Calculated properties

an adlayer of atomic O on Si-terminated NbSi2(10-12), 1.53 nm² cell by RPBE//rev-vdW-DF2 (remark: not checked against measurements; the surface itself rearranges) -> mean formation energy per adsorbate (2.0 per nm², against O2(g)) -3.32 eV, mean formation energy per adsorbate (5.9 per nm², against O2(g)) -3.27 eV, mean formation energy per adsorbate (7.8 per nm², against O2(g)) -3.25 eV, mean formation energy per adsorbate (11.7 per nm², against O2(g)) -3.25 eV, mean formation energy per adsorbate (13.7 per nm², against O2(g)) -3.25 eV, mean formation energy per adsorbate (15.6 per nm², against O2(g)) -3.21 eV
adlayer of Me-amd on Sc/Si-terminated ScSi(010) (axes c < a < b), 1.6 nm² cell, Me-amd: N,N'-dimethylacetamidinate by r²SCAN+rVV10//rev-vdW-DF2 (remark: not checked against measurements; a forced packing, past saturation; the program warned about an electronic state; may be far too high, as forms that rebuild the surface were set aside) -> mean formation energy per adsorbate (5.0 per nm², against CH4(g), NH3(g) and H2(g)) 4.07 eV
layer of adsorbed cyclopentadienyl (Cp) on the Si-terminated (110) surface of Mo₅Si₃, slab area 1.01 × 10⁻¹⁴ cm² per cell by rev-vdW-DF2 (remark: not checked against measurements; at best metastable in rev-vdW-DF2) -> mean formation energy per adsorbate (6.0 per nm², against CH4(g) and H2(g)) 6.11 eV
N adlayer on the Al-terminated Al₃Ta(110) surface, slab area 1.4 × 10⁻¹⁴ cm² per cell by r²SCAN+rVV10//rev-vdW-DF2 (remark: not checked against measurements; the surface itself rearranges; at best metastable in rev-vdW-DF2; lies above a mixture of thinner and denser layers in rev-vdW-DF2; may be too high, as it was run without spin; may be far too high, as forms that rebuild the surface were set aside) -> mean formation energy per adsorbate (8.6 per nm², against N2(g)) -0.92 eV, mean formation energy per adsorbate (10.8 per nm², against N2(g)) -0.89 eV
CH₃C* on Mo(321), slab area 1.11 × 10⁻¹⁴ cm² per cell by rev-vdW-DF2 (remark: a forced packing, past saturation) -> mean formation energy per adsorbate (13.5 per nm², against CH4(g) and H2(g)) 2.27 eV
CH₃O* on Cu(111), slab area 0.9 × 10⁻¹⁴ cm² per cell by RPBE//rev-vdW-DF2 -> mean formation energy per adsorbate (1.1 per nm², against CH4(g), H2O(g) and H2(g)) 1.69 eV, mean formation energy per adsorbate (3.3 per nm², against CH4(g), H2O(g) and H2(g)) 1.73 eV, mean formation energy per adsorbate (4.4 per nm², against CH4(g), H2O(g) and H2(g)) 1.74 eV, mean formation energy per adsorbate (5.5 per nm², against CH4(g), H2O(g) and H2(g)) 1.79 eV, mean formation energy per adsorbate (6.7 per nm², against CH4(g), H2O(g) and H2(g)) 1.84 eV, mean formation energy per adsorbate (7.8 per nm², against CH4(g), H2O(g) and H2(g)) 1.93 eV
SiH* on Ni(111), slab area 0.85 × 10⁻¹⁴ cm² per cell by rev-vdW-DF2 (remark: not checked against measurements; lies above a mixture of thinner and denser layers in rev-vdW-DF2) -> mean formation energy per adsorbate (10.6 per nm², against SiH4(g) and H2(g)) -1.15 eV
adsorbed layer of C atoms on Si-terminated tetragonal MoSi₂(112), slab area 1.24 × 10⁻¹⁴ cm² per cell by optB88-vdW//rev-vdW-DF2 (remark: not checked against measurements) -> mean formation energy per adsorbate (0.8 per nm², against CH4(g) and H2(g)) 2.21 eV
surface-bound N(CH₃)₂ on the mixed Ni/Si-terminated (111) plane of NiSi, slab area 1.16 × 10⁻¹⁴ cm² per cell by RPBE//rev-vdW-DF2 (remark: not checked against measurements) -> mean formation energy per adsorbate (0.9 per nm², against CH4(g), NH3(g) and H2(g)) 1.65 eV, mean formation energy per adsorbate (1.7 per nm², against CH4(g), NH3(g) and H2(g)) 1.67 eV, mean formation energy per adsorbate (2.6 per nm², against CH4(g), NH3(g) and H2(g)) 1.69 eV, mean formation energy per adsorbate (3.5 per nm², against CH4(g), NH3(g) and H2(g)) 1.93 eV, mean formation energy per adsorbate (4.3 per nm², against CH4(g), NH3(g) and H2(g)) 2.19 eV, mean formation energy per adsorbate (5.2 per nm², against CH4(g), NH3(g) and H2(g)) 2.51 eV
CH₃O adlayer on the Si-terminated IrSi(011) surface (axes b < a < c), slab area 1.57 × 10⁻¹⁴ cm² per cell by optB88-vdW//rev-vdW-DF2 (remark: not checked against measurements; the surface itself rearranges; at best metastable in rev-vdW-DF2; may be far too high, as forms that rebuild the surface were set aside) -> mean formation energy per adsorbate (10.8 per nm², against CH4(g), H2O(g) and H2(g)) 0.51 eV
layer of adsorbed C5H7O2 on a Ru(0001) slab, 1.59 nm² cell, acac: acetylacetonate by RPBE//rev-vdW-DF2 (remark: not checked against measurements; a forced packing, past saturation) -> mean formation energy per adsorbate (5.0 per nm², against CH4(g), H2O(g) and H2(g)) 7.68 eV
layer of O adatoms on the Si-terminated (111) surface of C54-phase TiSi₂, slab area 1.36 × 10⁻¹⁴ cm² per cell by rev-vdW-DF2 (remark: not checked against measurements; the surface itself rearranges; lies above a mixture of thinner and denser layers in rev-vdW-DF2) -> mean formation energy per adsorbate (2.2 per nm², against O2(g)) -3.60 eV, mean formation energy per adsorbate (4.4 per nm², against O2(g)) -3.65 eV, mean formation energy per adsorbate (6.6 per nm², against O2(g)) -3.76 eV, mean formation energy per adsorbate (8.8 per nm², against O2(g)) -3.70 eV, mean formation energy per adsorbate (11.0 per nm², against O2(g)) -3.69 eV, mean formation energy per adsorbate (13.2 per nm², against O2(g)) -3.78 eV